non-crystalline In-Ga oxide of metal composition In:Ga = 1:1, In atom (neighbours O at 2.08, 2.10, 2.13 and 2.33 Å; nearest metal Ga at 3.05 Å; 1.89 Å from the defect) with the most spin in its sphere at an O vacancy (charge +1; the missing O was bonded to 1 In and 2 Ga; nearest metals Ga at 1.7 Å, In at 1.9 Å, Ga at 2.6 Å, Ga at 3.3 Å and In at 3.4 Å) by r²SCAN (remark: not checked against measurements; a learned potential made the glass; this method's Ga and In couplings were 30 to 70% too small in two measured radicals; the isotropic part lacks core polarization; this form is never the stable one in HSE06) => isotropic ¹¹⁵In hyperfine coupling 2019 MHz, principal ¹¹⁵In hyperfine value (smallest in size) 1930 MHz, principal ¹¹⁵In hyperfine value (middle in size) 1933 MHz, principal ¹¹⁵In hyperfine value (largest in size) 2194 MHz
amorphous multicomponent oxide with In, Ga and Zn cations in a mole ratio of 2:3:1, In atom (neighbours O at 2.07, 2.08, 2.18, 2.27 and 2.29 Å; nearest metal In at 3.12 Å; 4.51 Å from the defect) at an O vacancy (charge +1; the missing O was bonded to 3 In; nearest metals In at 2.0 Å, In at 2.1 Å, In at 2.5 Å, Zn at 3.4 Å and Ga at 3.5 Å) by LAK on r²SCAN geometries (remark: not checked against measurements; a learned potential made the glass; the isotropic part lacks core polarization; this form is never the stable one in HSE06) => isotropic ¹¹⁵In hyperfine coupling 130 MHz, principal ¹¹⁵In hyperfine value (smallest in size) 128 MHz, principal ¹¹⁵In hyperfine value (middle in size) 128 MHz, principal ¹¹⁵In hyperfine value (largest in size) 133 MHz
amorphous InGaZnO4 of low density (5.24 g/cm³), In atom (neighbours O at 1.99, 2.03, 2.07 and 2.11 Å; nearest metal Zn at 3.27 Å; 4.49 Å from the defect) at an O vacancy (charge +1; the missing O was bonded to 2 In, 1 Ga and 1 Zn; nearest metals Ga at 1.8 Å, Zn at 2.3 Å, In at 2.4 Å, In at 3.1 Å and Ga at 3.7 Å) by LAK on r²SCAN geometries (remark: not checked against measurements; a learned potential made the glass; the isotropic part lacks core polarization; this form is never the stable one in HSE06) => isotropic ¹¹⁵In hyperfine coupling 87.0 MHz, principal ¹¹⁵In hyperfine value (smallest in size) 85.0 MHz, principal ¹¹⁵In hyperfine value (middle in size) 86.0 MHz, principal ¹¹⁵In hyperfine value (largest in size) 90.0 MHz
non-crystalline In-Zn oxide of metal composition In:Zn = 1:2, In atom (neighbours O at 2.08, 2.09, 2.22 and 2.27 Å; nearest metal Zn at 2.97 Å; 1.92 Å from the defect) with the most spin in its sphere at an O vacancy holding one H (charge 0; as H on metal; the missing O was bonded to 1 In and 3 Zn; nearest metals In at 1.9 Å, Zn at 1.9 Å, In at 2.4 Å, In at 2.6 Å and Zn at 3.2 Å) by LAK on r²SCAN geometries (remark: not checked against measurements; a learned potential made the glass; it may ionize in a larger cell; the isotropic part lacks core polarization; this form is never the stable one in HSE06) => isotropic ¹¹⁵In hyperfine coupling 1737 MHz, principal ¹¹⁵In hyperfine value (smallest in size) 1682 MHz, principal ¹¹⁵In hyperfine value (middle in size) 1690 MHz, principal ¹¹⁵In hyperfine value (largest in size) 1839 MHz
amorphous In-Ga-Zn oxide (In:Ga:Zn = 3:2:1), In atom (neighbours O at 2.10, 2.11, 2.13, 2.19, 2.25 and 2.29 Å; nearest metal Ga at 3.07 Å; 4.93 Å from the defect) at an O vacancy (charge +1; the missing O was bonded to 1 In, 1 Ga and 1 Zn; nearest metals Ga at 1.9 Å, Zn at 2.5 Å, In at 2.6 Å, In at 3.1 Å and Ga at 3.4 Å) by LAK on r²SCAN geometries (remark: not checked against measurements; a learned potential made the glass; it may ionize in a larger cell; the isotropic part lacks core polarization; this form is never the stable one in HSE06) => isotropic ¹¹⁵In hyperfine coupling 64.8 MHz, principal ¹¹⁵In hyperfine value (smallest in size) 62.9 MHz, principal ¹¹⁵In hyperfine value (middle in size) 63.1 MHz, principal ¹¹⁵In hyperfine value (largest in size) 68.2 MHz
amorphous In-Ga oxide (In:Ga = 1:2), In atom (neighbours O at 2.09, 2.09, 2.13, 2.16 and 2.21 Å; nearest metal Ga at 3.11 Å; 3.81 Å from the defect) at an O vacancy (charge +1; the missing O was bonded to 4 In; nearest metals In at 2.2 Å, In at 2.3 Å, In at 2.3 Å, Ga at 3.3 Å and Ga at 3.6 Å) by r²SCAN (remark: not checked against measurements; a learned potential made the glass; it may ionize in a larger cell; this method's Ga and In couplings were 30 to 70% too small in two measured radicals; the isotropic part lacks core polarization; this form is never the stable one in HSE06) => isotropic ¹¹⁵In hyperfine coupling 133 MHz, principal ¹¹⁵In hyperfine value (smallest in size) 131 MHz, principal ¹¹⁵In hyperfine value (middle in size) 132 MHz, principal ¹¹⁵In hyperfine value (largest in size) 135 MHz
non-crystalline In-Zn oxide of metal composition In:Zn = 1:1, In atom (neighbours O at 2.03, 2.09, 2.12, 2.18 and 2.32 Å; nearest metal Zn at 3.11 Å; 3.28 Å from the defect) at interstitial H (charge 0; as H on metal; nearest metals Zn at 1.7 Å, Zn at 1.8 Å, In at 2.4 Å, Zn at 3.2 Å and In at 3.3 Å) by HSE06 on r²SCAN geometries (remark: a learned potential made the glass; the structure isn't a minimum in HSE06; this method's Ga and In couplings were 30 to 70% too small in two measured radicals; the isotropic part lacks core polarization; this form is never the stable one in HSE06) => isotropic ¹¹⁵In hyperfine coupling -42.2 MHz, principal ¹¹⁵In hyperfine value (smallest in size) -40.9 MHz, principal ¹¹⁵In hyperfine value (middle in size) -41.8 MHz, principal ¹¹⁵In hyperfine value (largest in size) -43.9 MHz
amorphous multicomponent oxide with In, Ga and Zn cations in a mole ratio of 2:1:1, In atom (neighbours O at 2.14, 2.18, 2.19, 2.20, 2.27 and 2.29 Å; nearest metal Ga at 3.02 Å; 3.91 Å from the defect) at an O vacancy (charge +1; the missing O was bonded to 2 In and 1 Ga; nearest metals In at 1.9 Å, Ga at 2.2 Å, In at 2.2 Å, Zn at 3.8 Å and In at 3.9 Å) by HSE06 on r²SCAN geometries (remark: not checked against measurements; a learned potential made the glass; this method's Ga and In couplings were 30 to 70% too small in two measured radicals; the isotropic part lacks core polarization; this form is never the stable one in HSE06) => isotropic ¹¹⁵In hyperfine coupling -17.5 MHz, principal ¹¹⁵In hyperfine value (smallest in size) -17.2 MHz, principal ¹¹⁵In hyperfine value (middle in size) -17.5 MHz, principal ¹¹⁵In hyperfine value (largest in size) -17.7 MHz
amorphous multicomponent oxide with In, Ga and Zn cations in a mole ratio of 4:1:1, In atom (neighbours O at 2.07, 2.17, 2.21 and 2.24 Å; nearest metal Zn at 2.91 Å; 2.64 Å from the defect) with the most spin in its sphere at an O vacancy (charge +1; the missing O was bonded to 3 In and 2 Zn; nearest metals In at 2.4 Å, Zn at 2.4 Å, In at 2.5 Å, Zn at 2.5 Å and In at 2.6 Å) by LAK on r²SCAN geometries (remark: not checked against measurements; a learned potential made the glass; it may ionize in a larger cell; the isotropic part lacks core polarization; this form is never the stable one in HSE06) => isotropic ¹¹⁵In hyperfine coupling 3921 MHz, principal ¹¹⁵In hyperfine value (smallest in size) 3844 MHz, principal ¹¹⁵In hyperfine value (middle in size) 3849 MHz, principal ¹¹⁵In hyperfine value (largest in size) 4070 MHz
amorphous multicomponent oxide with In, Ga and Zn cations in a mole ratio of 3:1:2, In atom (neighbours O at 2.08, 2.10, 2.13, 2.21, 2.35 and 2.56 Å; nearest metal Zn at 3.08 Å; 3.9 Å from the defect) at interstitial H (charge 0; as H on metal; nearest metals Zn at 1.7 Å, Zn at 1.9 Å, Zn at 2.7 Å, In at 3.0 Å and Zn at 3.1 Å) by r²SCAN (remark: a learned potential made the glass; the structure isn't a minimum in HSE06; this method's Ga and In couplings were 30 to 70% too small in two measured radicals; the isotropic part lacks core polarization; this form is never the stable one in HSE06) => isotropic ¹¹⁵In hyperfine coupling 76.4 MHz, principal ¹¹⁵In hyperfine value (smallest in size) 71.0 MHz, principal ¹¹⁵In hyperfine value (middle in size) 71.6 MHz, principal ¹¹⁵In hyperfine value (largest in size) 86.5 MHz
amorphous multicomponent oxide with In, Ga and Zn cations in a mole ratio of 2:1:3, In atom (neighbours O at 2.02, 2.14, 2.15, 2.20 and 2.20 Å; nearest metal Zn at 2.85 Å; 2.49 Å from the defect) at an O vacancy (charge +1; the missing O was bonded to 1 In, 1 Ga and 2 Zn; nearest metals Ga at 1.8 Å, Zn at 2.2 Å, Zn at 2.3 Å, In at 2.5 Å and Zn at 3.5 Å) by HSE06 on r²SCAN geometries (remark: not checked against measurements; a learned potential made the glass; this method's Ga and In couplings were 30 to 70% too small in two measured radicals; the isotropic part lacks core polarization; this form is never the stable one in HSE06) => isotropic ¹¹⁵In hyperfine coupling 71.0 MHz, principal ¹¹⁵In hyperfine value (smallest in size) 65.6 MHz, principal ¹¹⁵In hyperfine value (middle in size) 66.1 MHz, principal ¹¹⁵In hyperfine value (largest in size) 81.4 MHz
non-crystalline In-Zn oxide of metal composition In:Zn = 1:3, In atom (neighbours O at 2.07, 2.11, 2.18 and 2.21 Å; nearest metal Zn at 3.12 Å; 1.87 Å from the defect) with the most spin in its sphere at an O vacancy (charge +1; the missing O was bonded to 1 In and 3 Zn; nearest metals In at 1.9 Å, Zn at 2.2 Å, Zn at 2.5 Å, Zn at 2.5 Å and In at 3.3 Å) by LAK on r²SCAN geometries (remark: not checked against measurements; a learned potential made the glass; it may ionize in a larger cell; the isotropic part lacks core polarization; this form is never the stable one in HSE06) => isotropic ¹¹⁵In hyperfine coupling 3198 MHz, principal ¹¹⁵In hyperfine value (smallest in size) 3124 MHz, principal ¹¹⁵In hyperfine value (middle in size) 3130 MHz, principal ¹¹⁵In hyperfine value (largest in size) 3338 MHz